Task: estimate the LDA result for Co substituting for Al at the (211) twin boundary in θ-CuAl2 (1.36 solute atoms per nm²) (remark: may include another fault beside the boundary; the functionals differ on the solute's moment).
Answer: magnetic moment of the Co solute 0.00 μB